First-principles data

Fe$_{2}$Ge, (110) film, ca. 11 Å thick, outermost iron exchanged for ruthenium; HISS; D(E) averaged from about 0.2 eV below to about 0.2 eV above E$_{F}$: 0.342 states/eV per atom; degree of spin polarisation around E$_{F}$: -13.49 %; largest local spin magnetic moment μ$_{spin}$: 3.025 Bohr magnetons
ZrTi3C2S2 (P3m1), (11-20) surface, 4.8 Å film; hybrid DFT (HSE06); D(E) averaged from about 0.2 eV below to about 0.2 eV above E$_{F}$: 0.242 states/eV per atom
(010)-oriented monoclinic Cr$_{2}$Ag$_{2}$SbS$_{6}$ surface (C2/m), t$_{film}$ = 5.4 Å; DFT (LDA); largest local spin magnetic moment μ$_{spin}$: 2.996 Bohr magnetons
(010)-oriented triclinic CsGaCl$_{3}$ surface (P-1), t$_{film}$ = 13.3 Å; PBEsol+D3(BJ); ionisation energy: 5.90 eV
URuGa (P31m), neutral Ga vacancy, 27-atom cell, from the pure elements; DFT (PBEsol); ΔE$_{f}$: 1.46 eV
SnGe5 (P-3m1), neutral Ge vacancy (site 3 of 5), 36-atom cell; HSE12 (remark: doubtful); D(E) averaged from about 0.4 eV below to about 0.4 eV above E$_{F}$: 0.155 states/eV per atom
tetragonal PtAu$_{2}$Zn (P4mm); HSE12s; D(E) averaged from about 0.4 eV below to about 0.4 eV above E$_{F}$: 0.242 states/eV per atom
hexagonal MnCoGe (P63/mmc), Fe substituting for Mn, 25% Fe; hybrid DFT (HSE06); net spin magnetisation per cell: 18.06 Bohr magnetons; largest local spin magnetic moment μ$_{spin}$: 3.955 Bohr magnetons
Rb2PdN2O4Cl2 (Cmce); HLE17; computed widest band gap in the vicinity of the Fermi level: 1.740 eV; computed energy gap between occupied and unoccupied states: 1.740 eV
monoclinic ordered In$_{0.2}$Al$_{0.8}$P (Cm); r2SCAN+D3(BJ)-ATM; enthalpy of formation: -0.65 eV/atom
HfNb2Sn (P21/m); DFT (PBEsol); D(E) averaged from about 0.2 eV below to about 0.2 eV above E$_{F}$: 0.846 states/eV per atom; Voigt–Reuss–Hill shear modulus: 32.91 GPa; Young's modulus (Voigt–Reuss–Hill average): 91.93 GPa; Hill-averaged Poisson ratio: 0.397; v$_{L}$ (polycrystal): 4.342 km/s; transverse sound velocity v$_{t}$ of the polycrystalline aggregate: 1.797 km/s
(110)-oriented cubic K$_{2}$NiF$_{6}$ surface (Fm-3m), t$_{film}$ = 8.6 Å; DFT (r2SCAN); computed band gap E$_{g}$: 2.18 eV